vdW-DF3-opt1 gives BeCl₆GeKNa in R3 a theoretical energy gap of 4.18 eV.

DD-r2SCANH gives P₄S₉ in P2₁/c a theoretical energy gap of 4.16 eV.

DFT-HSE06 gives pyrochlore La₂O₇Sn₂ ([001]–[110] shear strain: +1.5%) a theoretical energy gap of 4.48 eV. Measurements on unstrained La2O7Sn2 (pyrochlore, Fd-3m) find a band gap of 4.3 eV.

DFT-PBEsol predicts that Co₂Ag₃Al₂ intermetallic in C2/m (ε_biax = -2.4% in the (001) plane, all other strains zero) has a theoretical energy gap of 0.00 eV.

DFT-r2SCAN gives cerium gold silicide (CeAu₆Si₂) in P4/mmm a theoretical energy gap of 0.00 eV.

PBE0-1/3 predicts that magnesium gold indium sulfide (Mg₂AuInS₄) in I4̄2m (ε_biax = +3% in the (001) plane, all other strains zero) has a theoretical energy gap of 3.29 eV.

DFT-HSE06 predicts that Cu₂LiS₃SeTa in Imm2 has a theoretical energy gap of 2.79 eV.

OFR2 gives AgCd₅ intermetallic in P4/mmm a theoretical energy gap of 0.00 eV.

DFT-r2SCAN gives AlMg₂N₄Sb in Pmn2₁ a theoretical energy gap of 2.25 eV.

DFT-HSE06 predicts that As₂Ba₃Sb in P6̄2m (ε_biax = -3.6% in the (101̄0) plane, all other strains zero) has a theoretical energy gap of 0.79 eV.

HSEsol gives Se in R3̄m (pressure: 4 GPa) a theoretical energy gap of 0.00 eV. In experiments on Se (hexagonal tellurium structure) at ambient pressure, the band gap is 1.8 eV (298 K).

DFT-HSE06 gives 6H-SZn (+1% biaxial strain parallel to (101̄0)) a theoretical energy gap of 3.21 eV. Measurements on unstrained SZn (6H, P63mc) find a band gap of 3.84 eV.

DFT-HSE06 gives potassium lead chloride (K₂PbCl₄) in C2/m (ε_biax = +1.6% in the (001) plane, all other strains zero) a theoretical energy gap of 4.30 eV.

N12 predicts that Nb₄ZrFe₅ intermetallic in P4/mmm (pressure: 6 GPa) has a theoretical energy gap of 0.00 eV.

DFT-HSE06 predicts that scandium rhodium germanide (ScRhGe) in P6̄2m (uniaxially strained by -0.8% along [112̄0]) has a theoretical energy gap of 0.00 eV.

HSE06+D3 gives F in Fmmm (pressure: 2 GPa) a theoretical energy gap of 5.63 eV.